Simulation summary

## AgGaS2 (I-42d), on the lattice of AgGaSe2
DFT (LDA) results
theoretical band gap: 0.37 eV
experiment: unstrained AgGaS2 (chalcopyrite, I-42d): band gap 2.6 eV (direct, approximate)

## B7N4P3 (I-4m2), +1% uniaxial strain along [100]
DFT (PBEsol) results
electron effective mass m*: 0.32 m_e

## C7 F9 N1 (Fdd2)
r²SCAN+D3(BJ) results
formation energy from the elements: -1.16 eV atom⁻¹

## Mn1 Ni15 (Pm-3m)
MEAM (force field) results
remark: without LO-TO splitting
top zone-centre optical mode: 317 cm^-1

## Au3 Mn1 Ti4 (P4/mmm)
v2-sregTM results
remark: doubtful
net magnetic moment μ: 0.23 μ_B/atom

## C6H12N2S4Sn (C2/c)
rVV10 results
theoretical band gap: 2.70 eV

## Ag1 C1 Ni2 Ru1 (P4/mmm)
hybrid DFT (HSE06) results
density of states N(E) averaged over approximately E_F ± 0.2 eV: 0.556 states/eV per atom
modulus of rigidity (Hill average): 90.14 GPa
Hill Young's modulus E_H: 238.1 GPa
elastic stiffness coefficient c11: 325.6 GPa
elastic stiffness coefficient c12: 157.6 GPa
elastic stiffness coefficient c13: 130.7 GPa

## Co2 Ge1 Sb1 Zr2 (I-42d)
DFT (r2SCAN) results
crystal density: 7.718 g/cc
nearest-neighbor distance averaged over all atoms: 2.550 Å
a-axis lattice constant: 5.979 Å
unit cell dimension c: 11.91 Å
avg. NN distance at the Co site (8 neighbors): 2.586 Å